DFT results

We ran r2SCAN molecular dynamics on one impact of a neutral 25 eV Ar atom on non-crystalline SiO2 with Si-CH3 groups at 4.1 per nm² (impact along the surface normal, aimed at 0.1 Å from the centre of the broadest gap between the top-lying atoms, b = 1.83 Å relative to O 1.7 Å below the top and b = 1.53 Å relative to O 2.5 Å below the top, slab at 0 K, depths from the host's highest atom, sign negative above it) (remark: the total energy wasn't well conserved; one trajectory, not a mean; a learned potential made the glass) and found that its potential energy gain after 1.2 fs is -0.03 eV, its potential energy gain after 7.1 fs is 0.03 eV, its potential energy gain after 13 fs is 0.33 eV, its potential energy gain after 19 fs is 1.19 eV, its potential energy gain after 25.2 fs is 2.98 eV and its potential energy gain after 31.7 fs is 5.22 eV.
When the recoil ejection of HfF5 from the surface of rearranged form of amorphous HfO2 with F, then modified (O replaced by 2 F: 3.3 per nm²) (kick along the outward normal to the group HfF5 as a whole with ligands that it shared with its neighbours, which has 1 Hf-O, 1 Hf-F and 4 F-Hf bonds to the surface and whose Hf lies 2.21 Å below the highest atom, 1.19 nm² cell at 0 K, one trajectory after a recoil of 15.99 eV) is calculated with r2SCAN molecular dynamics (remark: may be off, as the trajectory didn't conserve energy well; a learned potential made the glass), the potential energy gain after 15.97 fs is 1.89 eV, the potential energy gain after 32.35 fs is 3.52 eV, the potential energy gain after 53.14 fs is 4.22 eV, the potential energy gain after 72.81 fs is 5.82 eV, the potential energy gain after 93.38 fs is 7.63 eV and the potential energy gain after 117.95 fs is 7.01 eV.
We ran r2SCAN molecular dynamics on the recoil ejection of Br from the surface of initially bare Si(100), with buckled dimers (p(2×2)), then modified (added Br: 5.1 per nm²) (kick along the outward normal to the Br atom, which has 1 Br-Si bond to the surface and is outermost, 1.18 nm² cell at 0 K, one trajectory after a recoil of 4.966 eV) and found that its potential energy gain after 16.03 fs is 0.80 eV, its potential energy gain after 34.46 fs is 1.82 eV, its potential energy gain after 52.82 fs is 2.69 eV, its potential energy gain after 80.64 fs is 3.50 eV, its potential energy gain after 112.44 fs is 3.75 eV and its potential energy gain after 152.18 fs is 3.88 eV.
We ran r2SCAN molecular dynamics on the recoil ejection of MoO from the surface of monolayer of MoS2, then modified (S replaced by 2 O: 8.6 per nm²) (one trajectory at a recoil energy of 11.96 eV, collective outward-normal kick to MoO including bridging ligands, 3 Mo-S, 3 Mo-O and 1 O-Mo surface bonds, Mo 3.35 Å below the highest atom, 1.40 nm² cell, 0 K) and found that its potential energy gain after 13.24 fs is 2.04 eV, its potential energy gain after 24.29 fs is 3.24 eV, its potential energy gain after 39.13 fs is 4.19 eV, its potential energy gain after 55.26 fs is 5.19 eV, its potential energy gain after 71.91 fs is 6.27 eV and its potential energy gain after 95.89 fs is 7.87 eV.
When one impact of a neutral 15 eV Ar atom on rearranged form of amorphous Si3N4 with F and NH (incident along the normal, on a line that passes 1.77 Å from H 0.7 Å above the top and 1.30 Å from N at the top, slab at 0 K, depths below the host's highest atom, negative above it) is calculated with r2SCAN molecular dynamics (remark: one trajectory, not a mean; a learned potential made the glass), the potential energy gain after 55.3 fs is 8.02 eV, the potential energy gain after 76.3 fs is 7.30 eV, the potential energy gain after 118.3 fs is 7.18 eV, the potential energy gain after 137.8 fs is 7.11 eV, the potential energy gain after 157.3 fs is 6.66 eV and the potential energy gain after 196.3 fs is 5.69 eV.
When the recoil ejection of MoF from the surface of initially bare Mo(100), then modified (added F: 5.1 per nm²) (kick along the outward normal to the group MoF as a whole with ligands that it shared with its neighbours, which has 9 Mo-Mo and 1 F-Mo bonds to the surface and whose Mo lies 1.48 Å below the highest atom, 0.79 nm² cell at 0 K, one trajectory after a recoil of 7.331 eV) is calculated with r2SCAN molecular dynamics, the potential energy gain after 186.34 fs is 6.40 eV and the potential energy gain after 238.65 fs is 6.62 eV.
We ran r2SCAN molecular dynamics on one impact of a neutral 50 eV Ar atom on uncovered W(110) substrate (incidence at 30° to the normal, projectile path 0.55 Å from W at the surface top and 0.63 Å from W 2.1 Å under the surface top, 0 K slab, depths from the highest atom of the host, negative above it) (remark: one trajectory, not a mean) and found that its potential energy gain after 111.5 fs is 13.58 eV and its potential energy gain after 363.5 fs is 8.28 eV.
We ran r2SCAN molecular dynamics on one impact of a neutral 15 eV Ar atom on Cl/Cu(111) with 9.1 Cl per nm² added to the bare surface (along the surface normal, aiming point 0.1 Å from the uppermost Cu atom, trajectory missing Cl 1.6 Å above the top by 1.83 Å and Cl 1.6 Å above the top by 1.97 Å, 0 K slab, depth d > 0 below the host's highest atom, d < 0 above it) (remark: one trajectory, not a mean) and found that its potential energy gain after 320.7 fs is 3.14 eV and its potential energy gain after 360.9 fs is 3.95 eV.